{"compound": "interstitial O at the asymmetric 61.9° grain boundary (1 -5 5)/(-7 -1 1) (Σ17) in bcc Mo", "system": "site ranked 38 of 60 from the most stable by a learned potential, 0.71 solute atoms per nm²", "method": "RPBE", "remark": "not checked against measurements; may depend on the cell's size", "E_seg relative to the most stable site in bulk Mo (negative if bound) [eV]": -0.70}